{"formula": "platinum aluminum fluoride (PtAlF6)", "sg": "C2/m", "xc": "r2SCAN+rVV10", "volume [A^3/atom]": 12.0}
{"formula": "Al3PSb2", "sg": "P3m1", "xc": "DFT-LDA", "volume [A^3/atom]": 25.4}
{"formula": "ordered Mg0.5Hg0.5O", "sg": "C2/c", "xc": "DFT (PBEsol)", "volume [A^3/atom]": 13.0}
{"formula": "Sc-Zr compound ScZr5", "sg": "P-62m", "xc": "LAK", "volume [A^3/atom]": 24.9}
{"formula": "Ti-Cu compound Ti3Cu2", "sg": "I4/mmm", "case": "at a pressure of 4 GPa", "xc": "HSEsol", "volume [A^3/atom]": 14.0}
{"formula": "lithium copper selenide (LiCuSe)", "sg": "F-43m", "xc": "r2SCAN meta-GGA", "volume [A^3/atom]": 16.3}
{"formula": "magnesium cadmium zinc telluride (MgCdZnTe3)", "sg": "Cm", "xc": "DFT (PBEsol)", "volume [A^3/atom]": 31.8}
{"formula": "ordered Hf0.5Ti0.5SeTe", "sg": "P3m1", "case": "under biaxial strain of +1% in the (0001) plane", "xc": "rVV10", "volume [A^3/atom]": 27.4}
{"formula": "lanthanum indium bismuth telluride (LaIn2BiTe4)", "sg": "P2/m", "case": "under biaxial strain of +3.6% in the (001) plane", "xc": "HISS", "volume [A^3/atom]": 37.1}
{"formula": "Si5C", "sg": "Imm2", "case": "at 6 GPa", "xc": "HSE06 hybrid DFT", "volume [A^3/atom]": 15.5}
{"formula": "yttrium lutetium chromium oxide (Y2LuCrO)", "sg": "P4/mmm", "case": "at a pressure of 15 GPa", "xc": "DFT (PBEsol)", "volume [A^3/atom]": 17.5}
{"formula": "NbMo2W", "sg": "P4/mmm", "xc": "DFT (PBEsol)", "volume [A^3/atom]": 15.9}
{"formula": "Sr-Sc-Pt-Zn compound SrScPt2Zn", "sg": "F222", "xc": "PET-MAD-S 1.6 (machine-learned potential)", "volume [A^3/atom]": 21.2}
{"formula": "Pt-Cu compound Pt3Cu5", "sg": "R-3m", "xc": "EAM (force field)", "volume [A^3/atom]": 12.3}
{"formula": "SrNiAgSi2", "sg": "F222", "xc": "vdW-DF-cx", "volume [A^3/atom]": 18.2}
{"formula": "Y-Ag-Sn compound Y2AgSn", "sg": "Fm-3m", "xc": "r2SCAN meta-GGA", "volume [A^3/atom]": 25.1}